r²SCAN+rVV10 gives BiI4Tl (P2/c) a mean atomic volume of 42.7 Å³ per atom.